{"formula": "ZnTiMoO6", "sg": "Pbcn", "xc": "HSE06", "calculated smallest direct gap [eV]": 3.82, "calculated energy gap including spin-orbit interaction [eV]": 3.74, "volumetric mass density [g/cc]": 5.27, "formation energy ΔEcp relative to the most competing phases [meV per atom]": 68}